Computed values

We ran G0W0@r2SCAN + r2SCAN relaxation energies on interstitial Cl in α-Ga2O3 [R-3c] (remark: a lower state may be missing; an unsure finite-size correction; the host's gap may be too narrow; not converged with the cell's size; not checked against measurements) and found that its trap level Et − Ev (3+/5+) is 1.21 eV.
We ran r2SCAN with HSE06 band edges on B_P in 3C-GaP and found that its trap level Et − Ev (2-/-) is 0.54 eV and its trap depth Ec − Et (2-/-) is 1.72 eV.
We ran HSE06 on Pt_Ga in CuAu-I GaAlAs2 (an ordered alloy) (remark: spin-orbit coupling matters here, and is left out; less sure for a partly filled d or f shell) and found that its trap level Et − Ev (0/+) is 0.33 eV, its trap depth Ec − Et (0/+) is 1.51 eV, its trap level Et − Ev (-/0) is 0.82 eV, its trap depth Ec − Et (-/0) is 1.03 eV, its trap level Et − Ev (2-/-) is 1.50 eV and its trap depth Ec − Et (2-/-) is 0.34 eV.
When the Cl_O–Vac_O complex in m-ZrO2 (in its lowest form at each charge) is calculated with HSE06 (remark: its two charges lie on unlike sites or axes; not checked against measurements), the trap level Et − Ev (+/2+) is 4.13 eV, the d(ET − EV)/dp, +2/+1 level is 33 meV/GPa and the pressure coefficient of the depth of the (+2/+1) charge transition level below the conduction band edge is -37 meV/GPa.
When Cl_i in diamond (C) is calculated with r2SCAN with HSE06 band edges (remark: a lower state may be missing; the host's gap may be too narrow), the trap level Et − Ev (0/+) is 1.89 eV, the trap depth Ec − Et (0/+) is 3.41 eV, the trap level Et − Ev (-/0) is 3.14 eV and the trap depth Ec − Et (-/0) is 2.16 eV.
We ran r2SCAN+rVV10 on complex of Hf_W and a nearby H adatom in unsupported monolayer 2H-WS2 (remark: depends on the cell's size; the same atoms are lower as another defect; such values missed their lab check) and found that its trap level Et − Ev (0/+) is -0.22 eV, its trap depth Ec − Et (0/+) is 2.19 eV and its defect level ε(+1/0) with respect to the vacuum level is -6.17 eV.
When Janus 2H MoSSe monolayer (no substrate) with substitutional Se_Mo is calculated with dielectric-dependent range-separated hybrid r2SCAN (remark: such values missed their lab check), the trap level Et − Ev (2-/-) is 2.75 eV, the trap depth Ec − Et (2-/-) is -0.16 eV and the defect level ε(-1/-2) with respect to the vacuum level is -3.58 eV.
We ran HSE06 on Rh_Si in 4H-SiC (on the 2b site with 4 C neighbours at a mean 1.89 Å) (remark: less sure for a partly filled d or f shell; the host's gap may be too narrow) and found that its trap level Et − Ev (0/+) is 1.58 eV, its trap depth Ec − Et (0/+) is 1.56 eV, its trap level Et − Ev (-/0) is 2.15 eV, its trap depth Ec − Et (-/0) is 0.99 eV, its trap level Et − Ev (2-/-) is 2.63 eV and its trap depth Ec − Et (2-/-) is 0.51 eV.
We ran r²SCAN on Os_In in bixbyite In2O3 (in its lowest form at each charge) (remark: its two charges lie on unlike sites or axes; not checked against measurements) and found that its trap level Et − Ev (2+/3+) is 0.10 eV, its d(ET − EV)/dp, +3/+2 level is -23 meV/GPa and its pressure coefficient of the depth of the (+3/+2) charge transition level below the conduction band edge is 56 meV/GPa.
When I substitutional at the Te site of freestanding single-layer 2H-MoTe2 is calculated with r2SCAN+rVV10 + spin-orbit coupling (remark: such values missed their lab check), the trap level Et − Ev (0/+) is 0.62 eV, the trap depth Ec − Et (0/+) is 0.42 eV, the defect level ε(+1/0) with respect to the vacuum level is -4.32 eV, the trap level Et − Ev (-/0) is 1.16 eV, the trap depth Ec − Et (-/0) is -0.12 eV and the defect level ε(0/-1) with respect to the vacuum level is -3.78 eV.
We ran HSE06 on La_B in cubic BN (remark: not converged with the cell's size; less sure for a partly filled d or f shell; a charge may not be stable; the host's gap may be too narrow) and found that its trap level Et − Ev (+/2+) is 0.20 eV and its trap depth Ec − Et (+/2+) is 5.59 eV.
We ran G0W0@r2SCAN + r2SCAN+rVV10 relaxation energies on Ta_i in monoclinic As2Se3 (remark: a lower state may be missing; spin-orbit coupling matters here, and is left out; less sure for a partly filled d or f shell; a charge may not be stable; not converged with the cell's size; not checked against measurements) and found that its trap level Et − Ev (2-/-) is 2.13 eV.
When Sb_B in zinc blende BP is calculated with r2SCAN with HSE06 band edges (remark: an unsure finite-size correction), the trap level Et − Ev (+/2+) is 1.09 eV and the trap depth Ec − Et (+/2+) is 0.87 eV.
We ran HSE06 on the H_i–H_i complex in beta-Si3N4 [P63/m] (in its lowest form at each charge) (remark: the pair may not be bound; not checked against measurements) and found that its trap level Et − Ev (2-/0) is 5.04 eV, its d(ET − EV)/dp, 0/-2 level is 21 meV/GPa and its pressure coefficient of the depth of the (0/-2) charge transition level below the conduction band edge is -8 meV/GPa.
We ran DD-RSH-CAM on K on Si's site in zinc-blende GeSi [F-43m] (remark: not converged with the cell's size) and found that its trap level Et − Ev (0/+) is 0.36 eV, its trap depth Ec − Et (0/+) is 0.65 eV, its trap level Et − Ev (-/0) is 0.68 eV and its trap depth Ec − Et (-/0) is 0.32 eV.
We ran DD-r2SCAN on Vac_Zn in InGaZnO4 [P2/m] (with its cations ordered, net spin 1 μB at charge +1 and 0 μB at charge 0) (remark: one charge is never the lowest (negative U)) and found that its trap level Et − Ev (0/+) is 1.86 eV and its trap depth Ec − Et (0/+) is 2.22 eV.
When C_i in diamond cubic Si is calculated with DD-RSH-CAM (remark: a charge may not be stable; a lower state may be missing; this method missed its lab check), the trap level Et − Ev (-/0) is 1.02 eV and the trap depth Ec − Et (-/0) is 0.07 eV. Experiment gives Si (Fd-3m) a defect level above the valence band of 1 eV (for C, acceptor (0/-), interstitial) and a defect level below the conduction band of 0.1 eV (for C, interstitial, acceptor, (0/-)).
We ran HSE06 on Y on Al's site next to interstitial H in wurtzite AlN [P63mc] (in its lowest form at each charge) (remark: not checked against measurements) and found that its trap level Et − Ev (-/+) is 3.39 eV, its d(ET − EV)/dp, +1/-1 level is 7 meV/GPa and its pressure coefficient of the depth of the (+1/-1) charge transition level below the conduction band edge is 37 meV/GPa.
When substitutional vanadium on the Y site in cubic Y2O3 [Ia-3] (on the 24d site with 6 O neighbours at a mean 2.28 Å) is calculated with G0W0@r2SCAN + r2SCAN relaxation energies (remark: less sure for a partly filled d or f shell; the host's gap may be too narrow; not converged with the cell's size; not checked against measurements), the trap level Et − Ev (+/2+) is 2.32 eV.
We ran HSE06 on Cr on Cd's site in zinc-blende CdS [F-43m] (remark: less sure for a partly filled d or f shell; this method missed its lab check) and found that its trap level Et − Ev (0/+) is 0.86 eV and its trap depth Ec − Et (0/+) is 1.25 eV. Experimentally, CdS (P63mc) has a defect level above the valence band of 1.47 eV (for Cr, donor (0/+), substitutional on cation site).
When interstitial O in amorphous Ga-Zn oxide (Ga:Zn = 2:1) (at a site where it rests at charge 0 as a peroxide ion, with O bonded to Ga at 1.92 Å, Zn at 1.96 Å, and O bonded to Ga at 1.87 Å) is calculated with r²SCAN (remark: a learned potential made the glass; not checked against measurements, and a related check on crystals missed; one site in one model; the holes would rather be in the valence band), the trap level Et − Ev (2-/0) is -0.07 eV.
We ran HSE06 on Sn adatom on a freestanding SnO monolayer (remark: the defect holds the carrier little better than the perfect sheet does; a charge is only barely stable; such values missed their lab check) and found that its trap level Et − Ev (2-/-) is 3.64 eV, its trap depth Ec − Et (2-/-) is 0.35 eV and its defect level ε(-1/-2) with respect to the vacuum level is -2.46 eV.
When Fe_Hf in monoclinic HfO2 [P21/c] (net spin 5 μB at charge +1 and 4 μB at charge 0) is calculated with HISS (remark: the spin is unsure; this method missed its lab check), the trap level Et − Ev (0/+) is 1.21 eV and the trap depth Ec − Et (0/+) is 5.37 eV.
When O_Ge in Ge-I (net spin 0 μB at charge 0 and 1 μB at charge -1) is calculated with r²SCAN (remark: it has rearranged away from the named sites; depends on the cell's size; this method missed its lab check), the trap level Et − Ev (-/0) is 0.15 eV and the trap depth Ec − Et (-/0) is 0.30 eV. In experiments on Ge (Fd-3m), the defect level above the valence band is 0.3 eV (for O, acceptor (0/-), substitutional).